According to r²SCAN+rVV10, neutral Sb_{i} in Ge2BiSb3Te8 (space group #8) (pure-element reservoirs, 42-atom supercell) has an energy of formation of 2.33 eV.
At the DFT-HSE06 level, neutral v_{Mn} in Ti2MnFeRh2Al2 (space group #115) (pure-element reservoirs, 32-atom supercell) (remark: doubtful: it includes the strain energy of another functional's geometry) shows an energy of formation of -0.99 eV.